We ran r2SCAN on r2SCAN+rVV10 geometries on a Ta atom (bonded to 5 F) of gaseous tantalum pentafluoride (TaF5) (isolated molecule) and found that its ground-state q_Bader(Ta) is 3.10 e and its Bader charge on Ta in the core-hole state, including the charge of the hole is 3.12 e. When the etch step (*O)3SiF + CHF3(g) → (*O)2SiF2 + *OCHF2 (CHF3 breaking the Si-O back bond) on OH-terminated SiO2(101) (α-cristobalite, single silanols, 4.9 OH nm⁻²) (1.63 nm² supercell) is calculated with r2SCAN+rVV10 (remark: so low a frequency is only rough), the transition-state imaginary frequency ν‡ (lower limit) is 195 cm-1. When an In atom (neighbours O at 2.14, 2.19, 2.19, 2.23, 2.32 and 2.33 Å; nearest metal Zn at 3.04 Å; 4.88 Å from the defect) at an O vacancy (charge +1; the missing O was bonded to 3 In; nearest metals In at 1.9 Å, In at 2.0 Å, In at 2.6 Å, Ga at 2.9 Å and In at 3.1 Å) in underdense amorphous InGaZnO4 of density 5.53 g/cm³ is calculated with r2SCAN meta-GGA (remark: a learned potential made the glass; this form is never the stable one in HSE06), the s-channel spin population in the atom's projector augmented-wave sphere is 0.003 electrons, the p-projected spin density integrated over the atomic PAW sphere is 0.001 electrons and the n_d↑ − n_d↓ in the atom's PAW sphere is 0.001 electrons. When rock-salt AlN doped with 16.7 at.% In (cation basis) (zero stress, one Al40In8N48 special quasirandom structure (SQS)) is calculated with r2SCAN+rVV10 (remark: this method missed its lab check), the total energy relative to the wurtzite structure is 469.4 meV per formula unit. We ran HISS on a-In-Ga-Zn-O (In:Ga:Zn = 4:1:1) containing an F_i defect (site where it relaxes to a fluoride ion in charge state -1, F coordinated to two In atoms at 2.13 and 2.17 Å, E_F at the CBM, relative to ½F2) (remark: a learned potential made the glass; not checked against measurements; one site in one model; includes a lasting rearrangement of the glass) and found that its energy of formation for charge state -1 is -3.68 eV. When Ir(CH3C(O)CC(CH3)O)(C2H4)2(ads) → Ir(C2H4)2(ads) + CH3C(O)CC(CH3)O(ads) on Ir(211) is calculated with RPBE//rev-vdW-DF2 (remark: this method puts whole depositions too far uphill), the reaction energy for separately adsorbed reactants and products is -1.57 eV. We ran HISS on K on Ga's site in wurtzite GaN [P63mc] (net spin 2 μB at charge 0 and 1 μB at charge -1) (remark: the spin is unsure) and found that its generalized coordinate change ΔQ, charge states 0/-1 is 2.15 amu^½ Å and its maximum atomic displacement between charge states 0 and -1 is 0.16 angstrom. We ran r2SCAN molecular dynamics on a recoiling N atom in hexagonal aluminum nitride [#186] (hexagonal wurtzite lattice, struck atom bound to 4 aluminum atoms, cell of 192 atoms at 0 K, knocked towards one of them at roughly 3° to the bond line, 3° from heading straight for a bonded atom and 71° from the hexagonal axis, initial line of flight missing the aluminum atom 1.9 Å ahead by 0.1 Å) (remark: not checked against measurements; from the kinematics of one head-on collision with a free atom) and found that its kinematic threshold energy E_th of incident Xe ions for any lasting lattice damage is 107 eV and its knock-on threshold E_th (incident electron energy, any stable defect) is 200 keV. When the conversion of adsorbed TiCl4 and adsorbed SiH3 into adsorbed TiCl3 and adsorbed SiH3Cl on Si-terminated C54-TiSi2(111) is calculated with harmonic transition-state theory on optB88-vdW//rev-vdW-DF2 (remark: the same calculation in rev-vdW-DF2 missed its lab check on barriers; a pose with a barely broken bond is lower; further bonds break past the saddle), the log10 of the reverse reaction rate per site in s⁻¹ at unit coverages and 300 °C is 7.9. We ran harmonic transition-state theory on r2SCAN+rVV10//rev-vdW-DF2 on the reaction Mo((CH3)3CN)(NH3)* → Mo((CH3)3CN)(NH2)* + H* on Mo/N-terminated β-Mo2N(001) (remark: the same calculation in rev-vdW-DF2 missed its lab check on barriers; the program warned about an electronic state) and found that its log₁₀ of the forward rate constant k_f (s⁻¹) at 200 °C is 10.8, its log₁₀ of the forward rate constant k_f (s⁻¹) at 300 °C is 11.1, its log₁₀ of the forward rate constant k_f (s⁻¹) at 400 °C is 11.3 and its log10 of the reverse reaction rate per site in s⁻¹ at unit coverages and 300 °C is -2.9. When (Y, Nb) co-doped monoclinic HfO2 (P21/c) with 6.25% Y and 6.25% Nb on the cation sites (lattice-matched to the polar phase's (001) plane under -2% biaxial strain, own minimum-energy orientation, cation disorder from a single Hf28Y2Nb2O64 SQS) is calculated with r2SCAN+rVV10 (remark: not checked against measurements), the one third of the trace of the static dielectric tensor at fixed strain is 17.3, the static ε_zz at fixed strain, z along the film normal, the long axis along z and the twofold axis normal to z is 14.8, the direction-averaged optical permittivity is 4.70, the smallest principal value of ε_r^S (static) is 14.4, the intermediate principal value of the clamped static dielectric tensor is 18.4 and the largest principal static dielectric constant at fixed strain is 19.2. When the second intermediate in the aqueous cleavage of the Ge-O bond of GeCl2(OH)-OGeH3 (a cluster model of GeO2) by acid hydrolysis with H3O⁺ (3 further explicit waters, etchant at 1 mol/L, associative path; at this point: adduct) is calculated with B3LYP-D4/C-PCM, the r(Ge–O_leaving) is 1.846 angstrom. When Mo(CO)6 adsorbed on a full inhibitor layer of thiophene (bound by thiophene → C4H4S*; 2.7 per nm²) on bare W(110) (1.48 nm² cell) is calculated with r2SCAN+rVV10 (remark: not checked against measurements), the energy change on adsorption of the intact molecule (negative if bound) is -0.61 eV. We ran r2SCAN ΔSCF on Cl_O-N_O in alpha-alumina [#167] (charge +2, atom: N with 1 Cl at 1.80 Å and 4 Al at 1.98 to 2.23 Å, part of the defect) (remark: such values missed their lab check) and found that its N 1s BE shift due to initial-state effects, relative to the N-on-O defect at q = -1 is 6.09 eV. We ran harmonic transition-state theory on r2SCAN+rVV10//rev-vdW-DF2 on loss of N(CH3)2 from surface-bound AlH(N(CH3)2), giving AlH* + N(CH3)2*, on Al/Sc-terminated Al3Sc(111) (remark: the same calculation in rev-vdW-DF2 missed its lab check on barriers) and found that its log₁₀ of the forward rate constant k_f (s⁻¹) at 200 °C is -2.1, its log₁₀ of the forward rate constant k_f (s⁻¹) at 300 °C is 0.5, its log₁₀ of the forward rate constant k_f (s⁻¹) at 400 °C is 2.3 and its log10 of the reverse reaction rate per site in s⁻¹ at unit coverages and 300 °C is 2.8. We ran PBE0-D3(BJ) on r2SCAN+rVV10 geometries on the reaction Si-H + CH3OH → Si-OCH3 + H2 of one molecule with one Si-H bond in amorphous SiN:H containing 20 at.% hydrogen (modeled as Si44N62H26) (attack at a single representative 1.47 Å bond, on a four-coordinate Si with H at 1.47 Å and N at 1.70, 1.73 and 1.78 Å, departing H bound to 1 Si) (remark: not checked against measurements; the glass is a bond-switching model) and found that its pre-reaction complex (PRC) formation energy from the free gas molecule and the empty glass host is 0.34 eV. We ran ωB97X-D3(BJ) on gaseous GeCl2(OMe)⁻ (singlet, anion of: dichloro(methoxo)germanium) and found that its ZPVE is 1.196 eV, its lowest harmonic vibrational frequency is 72 cm-1 and its max. harmonic vib. freq. is 3070 cm-1. We ran rev-vdW-DF2 on *CH3CH → *CH3C + *H on t-MoSi2(112) (tetragonal phase, Si-terminated) (remark: not checked against measurements) and found that its reaction energy for separately adsorbed reactants and products is -0.30 eV. We ran ωB97X-D3(BJ) on the reactant complex of the gas-phase reaction HN(CH3)2 + Si(OCH3)(OSiH3)3 → CH3OH + Si(OSiH3)3(N(CH3)2) (singlet; second reactant: a molecular model of a methoxy group; surface modeled: silica) and found that its Si–N distance (bond formed in the reaction) is 3.23 angstrom and its silicon-nitrogen bond order from Mayer analysis for the bond that the reaction forms is 0.00. When the reaction Mo(CO)6 → Mo(CO)5* + CO on H-passivated Si(100)-2×1 with each dimer atom bonded to one H (1.18 nm² supercell, gas pressure 10 Pa) is calculated with transition-state theory on optB88-vdW//r2SCAN+rVV10 (remark: not checked against measurements), the Arrhenius activation energy for product desorption into the gas phase at 250 °C is 0.16 eV and the log10[k_des(product) (s⁻¹)] at 250 °C is 12.4. When the reaction RuCp2 → Ru(C5H5)* + C5H5* (dissociative adsorption) on clean Ta(110) (surface cell area 1.23 nm²) is calculated with RPBE//r2SCAN+rVV10 (remark: r2SCAN+rVV10 missed its lab check on barriers; a higher saddle may lie on the way; the saddle covers only a later part of the step), the ΔE‡ (from an intermediate) is 0.22 eV, the energy of the transition state above the separated reactants is -0.75 eV and the reverse activation barrier E_a(rev) is 1.74 eV. We ran rev-vdW-DF2 on the reaction MoO2Br2(g) + CH3OH(g) → Mo(s) + HCHO(g) + O2(g) + 2 HBr(g) (remark: this method missed its lab check, putting depositions too far uphill) and found that its reaction energy from total electronic energies is 6.65 eV, its Gibbs free energy change at 200 °C for gaseous reactants and products each at 1 bar is 5.10 eV, its Gibbs free energy change at 300 °C for gaseous reactants and products each at 1 bar is 4.84 eV and its Gibbs free energy change at 400 °C for gaseous reactants and products each at 1 bar is 4.59 eV. When S on P's site in zinc-blende BP [F-43m] (charge +1, no free-carrier scattering, 1e20 defects/cm³) is calculated with HSE06 (partly with r2SCAN force constants) + T-matrix and Boltzmann transport (remark: the same calculation in r2SCAN missed its lab check on dopants that give free carriers), the mean phonon-defect scattering rate at 1.5 THz (mass perturbation only) is 4.1e-05 ns⁻¹, the mean phonon-defect scattering rate at 2 THz (mass perturbation only) is 0.00013 ns⁻¹, the mean phonon-defect scattering rate at 3 THz (mass perturbation only) is 0.00073 ns⁻¹, the mean phonon-defect scattering rate at 4 THz (mass perturbation only) is 0.0026 ns⁻¹, the mean phonon-defect scattering rate at 6 THz (mass perturbation only) is 0.022 ns⁻¹ and the mean phonon-defect scattering rate at 8 THz (mass perturbation only) is 0.13 ns⁻¹. When RuHCl3 adsorbed on Al-terminated RuAl(100) is calculated with rev-vdW-DF2, the q_Bader(ads) is -2.69 e, the adsorption-induced work function shift Δφ for a surface area of 1.07 nm² per adsorbate is 1.10 eV and the highest unscaled harmonic adsorbate frequency ω_max is 1762 cm-1. We ran r2SCAN meta-GGA on an O vacancy (charge +1; the missing O was bonded to 2 Ga and 1 Zn; nearest metals Ga at 1.7 Å, Zn at 2.0 Å, Ga at 2.3 Å, Zn at 3.0 Å and In at 3.1 Å) in amorphous 2:1:2 indium-gallium-zinc oxide (remark: not checked against measurements; a learned potential made the glass; it may ionize in a larger cell; this form is never the stable one in HSE06) and found that its standard deviation of the complete electron paramagnetic resonance line shape from hyperfine coupling to indium, gallium and hydrogen nuclei is 88.0 mT, its RMS field spread σ_B of the whole In, Ga and H EPR hyperfine pattern about its center of gravity (largest single-nucleus contribution excluded) is 32.3 mT and its fractional spin participation ratio in a supercell of approximately 160 atoms is 0.047. We ran PBE0-D3(BJ)//ωB97X-D3(BJ) on the gas-phase dissociative ionization e⁻ + tBuNH2 → CH3C(CH2)(CH3)NH2 + H⁺ + 2 e⁻ (parent molecule: tert-butylamine) and found that its 0 K thermochemical limit for the reaction is 17.79 eV. When molybdenum diffusion by exchange with a vacancy in cubic zirconium nitride [#225] (substitutional on the Zr site, paired with V_Zr) is calculated with r2SCAN meta-GGA (remark: this method missed its lab check), the activation energy of diffusion at a fixed vacancy concentration is 3.78 eV. When a vanadium-on-indium substitution in bixbyite indium oxide (In site in a shell of 6 O, mean radius 2.19 Å, charge states +1 and 0 with net moments of 1 μB and 2 μB respectively) is calculated with r2SCAN meta-GGA (remark: one charge would lose its carrier to a band; the host also self-traps holes; such values missed their lab check), the emission linewidth at 0 K for hole capture by the 0 charge state is 0.47 eV. We ran r2SCAN meta-GGA on Al at the Ru(0001)/TiN(111) coincidence interface with Ti-terminated TiN (substitutional at the Ru site under greatest compression, 1.01 nm² per solute, 16:13 supercell matching, rotation 13.9°, in-plane strain in TiN of 0.3% and 0.3%) (remark: not checked against measurements; an idealized interface, with no sites tried inside the TiN) and found that its solute segregation energy, referenced to a substitutional site in bulk Ru (negative values favour segregation) is -0.18 eV. When the gas-phase reaction C6H5NH2 + cyclo[OSiH2OSiH2OSiH2OSiH2] → C6H5NHSiH2OSiH2OSiH2OSiH2OH (second reactant: a molecular model of a siloxane ring of four Si; surface modeled: silica) is calculated with transition-state theory with Eckart tunneling on ωB97M-V//ωB97X-D3(BJ) (remark: not checked against measurements), the log10 of the high-pressure-limit rate constant (cm³ molecule⁻¹ s⁻¹) at 100 °C is -33.3, the log10 of the high-pressure-limit rate constant (cm³ molecule⁻¹ s⁻¹) at 200 °C is -29.7, the log10 of the high-pressure-limit rate constant (cm³ molecule⁻¹ s⁻¹) at 300 °C is -27.3 and the log10 of the high-pressure-limit rate constant (cm³ molecule⁻¹ s⁻¹) at 400 °C is -25.6. When a Ru atom (bonded to 10 C) of intact adsorbed Ru(EtCp)2 on (2×2)-O_hcp/Ru(0001) at θ_O = 0.25 (adsorbed at an areal density of 0.99/nm²) is calculated with RPBE ΔSCF on r2SCAN+rVV10 geometries (remark: not checked against measurements; less sure for a transition metal in a compound), the core-level Ru 3d5/2 binding-energy shift (relative to Ru bonded to 10 C in gaseous Ru(EtCp)2, after adding the adsorbate-free surface's work function) is -0.24 eV. We ran harmonic transition-state theory on rev-vdW-DF2 on the reaction chain-C6* → CCCC* + C2* on Al-terminated γ-TiAl(110) (chain-C6: a chain of bare carbon atoms) (remark: this method missed its lab check on barriers) and found that its log₁₀ of the forward rate constant k_f (s⁻¹) at 200 °C is 2.7, its log₁₀ of the forward rate constant k_f (s⁻¹) at 300 °C is 4.6, its log₁₀ of the forward rate constant k_f (s⁻¹) at 400 °C is 5.9 and its log10 of the reverse reaction rate per site in s⁻¹ at unit coverages and 300 °C is 8.9.